DFT results

| Crystal | Space group | Case | Functional | Remark | Result |
|---|---|---|---|---|---|
| elemental ruthenium | P6₃/mmc | substitutional argon atom | PBEsol + defect scattering theory | - | residual resistivity in the dilute limit (averaged over directions) 11.4 μΩ cm per at.% |
| amorphous In-Zn-O with In:Zn = 1:3 | - | O atom (neighbours Zn at 2.01 Å (which has 3 O), Zn at 2.07 Å (4 O), Zn at 2.15 Å (4 O), In at 2.16 Å (5 O); 1.75 Å from the defect) at an O vacancy holding one H (charge +1; as H on metal; the missing O was bonded to 1 In and 3 Zn; nearest metals Zn at 1.7 Å, In at 2.1 Å, Zn at 2.2 Å, Zn at 2.5 Å and Zn at 3.1 Å) | DFT-r2SCAN | not checked against measurements; a learned potential made the glass; without the cell's charged background, about 0.2 eV higher per unit of positive charge; with the core hole its sign may differ | initial-state O 1s binding-energy shift (relative to its element's mean in the defect-free film) 0.51 eV; initial-state O 1s binding-energy shift (relative to the same atom without the defect) 0.57 eV |
| gas-phase reaction between B(CH₃)₃ and atomic H yielding B(CH₂)(CH₃)₂ and H₂ by abstraction | - | - | transition-state theory with Eckart tunneling on PBE0-D3(BJ)//ωB97X-D3(BJ) | - | log10 of the rate constant in cm³ molecule⁻¹ s⁻¹ (100 °C, high-pressure limit) -11.9; log10 of the rate constant in cm³ molecule⁻¹ s⁻¹ (200 °C, high-pressure limit) -11.5; log10 of the rate constant in cm³ molecule⁻¹ s⁻¹ (300 °C, high-pressure limit) -11.2; log10 of the rate constant in cm³ molecule⁻¹ s⁻¹ (400 °C, high-pressure limit) -11.0 |
| B-doped layered hexagonal AlN (12.5% of cation sites, layers held flat) | - | zero stress, one Al₄₂B₆N₄₈ special quasirandom structure (SQS) | r2SCAN+rVV10 | - | effective coordination number of Al 4.0; mean bond length of Al 1.898 Å; effective coordination number of B 2.9; mean bond length of B 1.544 Å; effective coordination number of N 3.2; mean bond length of N 1.792 Å |